DFT results

Rh in Fm-3m, I migration by the interstitial mechanism, on the way I takes a site of Rh and pushes that atom out, under 1 bar of I2, as if the solution stayed dilute and no compound formed by PBEsol + harmonic transition-state theory on rescaled r2SCAN geometries and vibrations (remark: not checked against measurements; the small cell strains the interstitial, raising its energy; the small cell strains the saddle, raising its energy; one saddle of the network is mostly a move of host atoms, with an assumed prefactor; the barrier differs much at the rougher settings that chose the path) => base-10 logarithm of the permeability in atoms per meter per second at 100 °C -109.3, base-10 logarithm of the permeability in atoms per meter per second at 400 °C -52.6, base-10 logarithm of the permeability in atoms per meter per second at 800 °C -26.2
non-crystalline InGaZnO4 formed by cooling at 3 kelvin per picosecond, Ga atom (bonded to 5 O; 3.63 Å from the defect) at an O vacancy (charge 0; the missing O was bonded to 2 Ga and 1 Zn; nearest metals Zn at 1.4 Å, Ga at 1.6 Å, Ga at 2.6 Å, Ga at 3.2 Å and Zn at 3.5 Å) by r2SCAN (remark: such values missed their lab check; a learned potential made the glass) => ⁷¹Ga quadrupolar coupling constant C_Q -12.5 MHz, quadrupolar asymmetry 0.69
bare α-Al2O3(0001) slab, ordered monolayer of the carboxylic acid C19H38O2 (R-COOH → RCOO* + H*, R = octadecyl, H* on a surface anion) by BEEF-vdW on rev-vdW-DF2 geometries (remark: not checked against measurements; a small difference, which magnifies errors; at one density or more, a surface atom has sunk, which raises the work function, and another form may be as low) => differential reaction energy per molecule from 2.56 to 3.41 molecules/nm² (negative = favorable) -4.2 eV
rutile SnO2, vacancy–Sb complex (V_Sn–Sb_Sn), charge -3, atom: O with 2 Sn at 1.92 to 1.95 Å, 2.2 Å from the defect by r2SCAN ΔSCF (remark: such values missed their lab check) => O 1s core-electron binding energy shift (ΔCEBE) relative to the pristine lattice -2.62 eV, initial-state O 1s binding-energy shift with respect to the pristine crystal -2.68 eV, final-state contribution to the O 1s core-level shift relative to the perfect crystal 0.06 eV
Si, Fe at an interstitial site (Fe_i), neutral charge state, spin magnetic moment 2 μB by r2SCAN + T-matrix and Boltzmann transport (remark: this method missed its lab check; leaves out scattering by the defect's spin or reorientation) => critical defect concentration for a 10% drop in κL at room temperature 7.9e+18 cm^-3, critical defect concentration for a 50% drop in κL at room temperature 1.4e+20 cm^-3
a free-standing (001) film of 8 cation layers cut from antipolar orthorhombic (Pbca) ZrO2, indexed on a 10.1 × 5.3 × 5.1 Å cell, bare by r2SCAN+rVV10 (remark: not checked against measurements) => surface stress component parallel to the 5.26 Å lattice vector (positive = tensile) 0.79 N/m, diagonal component of the surface stress tensor perpendicular to the 5.26 Å lattice vector (tension taken as positive) 1.08 N/m, magnitude of the surface shear stress along the 5.26 Å cell edge 0.00 N/m
amorphous SiO2 slab bearing 4.1 OH per square nanometer of surface, band of the bend of OH bonded to Si (mixed with the motion of the slab's own bonds; Si-O stretch of OH bonded to Si; the 2nd highest in wavenumber of 3 such; one mode per cell) at the reacting site before the step O-H* + Si(nPr)(OMe)3 → O-Si(nPr)(OMe)2* + MeOH, computational cell 1.5 nm² in area by PBEsol (remark: not checked against measurements; one small patch, and a learned potential made the glass; less sure, as it couples to atoms that were held) => integrated IR absorption intensity per cell, polarised along the surface normal 58 km/mol
Ru substituting for Al at the Σ3 (112)[1-10] symmetric tilt grain boundary in CsCl-type RhAl, substituting on the most open Al site, one solute atom per 0.87 nm² by r2SCAN (remark: not checked against measurements; a lower, rearranged form isn't counted) => E_seg relative to a substitutional site in bulk RhAl (negative if bound) -0.15 eV
Al-substituted rutile TiO2 with interstitial hydrogen (8-f.u. supercell, 1 Al_Ti, 1 H_i), lowest-energy configuration found, relaxed to zero stress, space group P1, parent rutile axes with a ≤ b by LDA (remark: not checked against measurements) => a-axis lattice constant 4.464 Å, unit-cell dimension b 4.615 Å, unit cell parameter c 2.913 Å, V/f.u. 30.01 Å^3, max. cell-angle deviation from 90° 0.7 deg
tetragonal (P42/nmc) HfO2 with Si on 3.12% of the cation sites and Ti on 3.12% of the cation sites, stress-free, one quasi-random Hf30SiTiO64 cell by r2SCAN+rVV10 (remark: not checked against measurements; the tetragonal cell is distorted, and is tetragonal only on average) => Hill-averaged bulk modulus 213 GPa, Hill-averaged shear modulus 46 GPa
Mo(N(CH3)2)4(NH) adsorbed on Mo/N-terminated β-Mo2N(001) by r2SCAN+rVV10//rev-vdW-DF2 (remark: the same calculation in rev-vdW-DF2 missed its lab check) => formation energy w.r.t. Mo(s) + CH4(g) + NH3(g) + H2(g) 4.46 eV
O vacancy with added 2 H near the interface of orthorhombic Hf0.5Zr0.5O2(100) on amorphous SiO2, within orthorhombic-phase Hf0.5Zr0.5O2 at a distance of 0.3 Å from interface 1 by HSE06 (remark: one site in one model; not checked against measurements) => binding energy of 2 H relative to free atoms (positive = bound), in charge state +2 before and after 4.92 eV, binding energy of 2 H relative to free atoms (positive = bound), in charge state 0 before and after 4.86 eV, binding energy of 2 H relative to free atoms (positive = bound), in charge state -1 before and after 4.74 eV, binding energy of 2 H relative to free atoms (positive = bound), in charge state -2 before and after 5.00 eV, binding energy (positive if bound) relative to 2 free H atoms (Fermi level at the CBM of orthorhombic Hf0.5Zr0.5O2) 5.00 eV
ordered Sc0.125Al0.875N in Cm, Si substitutional on Al (Si_Al), alloy with ordered site occupancy, 4b crystallographic site with 4 adjacent nitrogen atoms, 1.89 Å away on average by r2SCAN (remark: this charge state isn't settled) => nearest-neighbor Si-N distance (charge state 0) 1.78 Å, off-centre displacement of the Si atom at charge 0 0.17 Å
aqueous-phase conversion of [Au(H2O)4]³⁺ to [AuCl(H2O)3]²⁺ by coordination of Cl⁻ and loss of H2O by ωB97M-V/SMD//B3LYP-D4 with 12 explicit outer waters (remark: this method missed its lab check; the method's mean absolute error on like measurements is 1.8 log units) => lg K for complex formation at 25 °C 8.4, standard Gibbs free energy of reaction at 25 °C -47.8 kJ/mol
polar orthorhombic (Pca21) HfO2 with Gd on 6.25% of the cation sites, Sc on 6.25% of the cation sites and compensating vacancies on 3.12% of the O sites, stress-free, one quasi-random Hf28Gd2Sc2O62 cell, single domain, axis 1 the long one and 3 along the polarization as counted from fluorite by r2SCAN+rVV10 (remark: not checked against measurements) => elastic stiffness constant C11 375 GPa, elastic stiffness constant C22 382 GPa, elastic stiffness constant C33 389 GPa, elastic stiffness constant C23 131 GPa, elastic stiffness constant C13 122 GPa, elastic stiffness constant C12 150 GPa
gas-phase oxidative addition Ir(EtCp) + CH4 → IrH(EtCp)(CH3) by PBE0-D3(BJ)//ωB97X-D3(BJ) (remark: the same calculation in ωB97M-V missed its lab check on activation energies; DFT didn't confirm the whole path; strong spin-orbit coupling is left out) => TS enthalpy at 298 K vs. separated reactants (triplet path, step 2 of 2) -71.6 kJ/mol
polar orthorhombic Hf0.5Zr0.5O2 whose cation sites are 6.25% La and 3.12% Ge, with 1.56% of the O sites vacant to compensate, zero stress, single Zr15Hf14La2GeO63 SQS, homogeneous polarization switching via Pbcm, O ions crossing the cation planes by PBEsol (remark: not checked against measurements) => ferroelectric switching barrier 139.8 meV per formula unit, ΔE(reversed − initial), same dopant site occupancy 30.7 meV per formula unit, ½ΔP on switching, c-axis component 69.3 μC/cm²
Ru(CH2CHCH2)* + O* → Ru(CH2CCH2)* + OH* on Ru(0001) by r2SCAN+rVV10//rev-vdW-DF2 (remark: this method puts whole depositions too far uphill) => ΔrE for separately adsorbed species 0.59 eV
amorphous ternary oxide containing indium and gallium in a mole ratio of 1 to 1, O atom (of a hydroxyl; neighbours Ga at 1.86 Å (which has 4 O), In at 2.14 Å (5 O); H at 1.038 Å; 1.04 Å from the defect) at interstitial H (charge +1; as a hydroxyl; nearest metals Ga at 2.4 Å, In at 2.7 Å, Ga at 2.8 Å, In at 2.9 Å and In at 3.1 Å), convolved with a 1 eV broadening function, energies calibrated on the observed peak of ZnO by LAK with a full core hole on r2SCAN geometries (remark: not checked against measurements; a learned potential made the glass; includes a lasting rearrangement of the glass) => O K-edge XANES peak height (absolute cross section, peak 1 of 4) 0.64 Mb, O K-edge XAS intensity at the top of peak 2 of 4 (as a cross section) 0.85 Mb, σ_peak (O K-edge XAS, peak 3 of 4) 1.46 Mb, peak absorption cross section σ_peak at the oxygen K edge (4th peak out of 4) 0.56 Mb
polar orthorhombic HfO2 whose cation sites are 6.25% Y and 3.12% Ti, with 1.56% of the O sites vacant to compensate, unstressed, one Hf29Y2TiO63 special quasi-random structure, single-domain, long axis labelled 1, positive 3 along the polarization relative to the fluorite parent phase by LDA (remark: not checked against measurements) => elastic stiffness constant C11 406 GPa, elastic stiffness constant C22 401 GPa, elastic stiffness constant C33 399 GPa, elastic stiffness constant C23 141 GPa, elastic stiffness constant C13 136 GPa, elastic stiffness constant C12 167 GPa
a-InGaZnO (In:Ga:Zn = 1:1:4), O atom (bonded to 1 Ga and 3 Zn; to 1 Ga and 2 Zn without the defect; 3.07 Å from the defect) at an O vacancy (charge 0; the missing O was bonded to 1 In, 1 Ga and 1 Zn; nearest metals Ga at 1.4 Å, Zn at 1.5 Å, In at 2.8 Å, Ga at 3.3 Å and Zn at 3.5 Å) by r2SCAN (remark: such values missed their lab check; a learned potential made the glass) => ¹⁷O NMR quadrupolar coupling parameter C_Q 2.14 MHz, quadrupolar asymmetry 0.25
Cu in Fm-3m, P trapped at a vacancy, exposed to P2 gas at 1 bar, equilibrium vacancy population, compound formation suppressed by r2SCAN (remark: not checked against measurements; beyond the dilute limit, so only a formal value) => log₁₀ ceq (dissolved P atoms per host atom, T = 100 °C) 7.8, log₁₀ ceq (dissolved P atoms per host atom, T = 400 °C) 2.6, log₁₀ ceq (dissolved P atoms per host atom, T = 800 °C) 0.2
bixbyite In2O3 in Ia-3, O–W complex (O_i–W_In), In site (6 × O, 2.13–2.23 Å), q = +3 by r2SCAN (remark: such values missed their lab check) => O 1s binding energy shift relative to defect-free bulk in the initial-state approximation (single atom 1.0 Å from the defect centre) 3.71 eV, O 1s binding energy shift relative to defect-free bulk in the initial-state approximation (single atom 1.5 Å from the defect centre) 4.09 eV, O 1s binding energy shift relative to defect-free bulk in the initial-state approximation (single atom 2.0 Å from the defect centre) 2.15 eV, O 1s binding energy shift from the defect-free crystal in the initial-state approximation, for one atom 2.1 Å from the defect centre (lower value of 2 site types at this distance) 1.65 eV, initial-state O 1s core-level shift (CLS, binding-energy scale) from pristine bulk for one atom in the shell 2.1 Å from the defect center, higher in value of the shell's 2 site classes 1.87 eV, O 1s binding energy shift relative to defect-free bulk in the initial-state approximation (single atom 2.7 Å from the defect centre) 1.80 eV
O-vacancy defect near the Al2O3–4H-SiC(0001) interface, amorphous Al2O3 on 4H-SiC(000-1) (C face), interface no. 2, 1.8 Å from the interface into the Al2O3, site with 3 Al nearest neighbours by HSE06 (remark: one site in one model) => net spin polarization N↑ − N↓ in charge state 0 0.00 μB, d_min(Al–Al) across the vacancy, q = 0 2.62 Å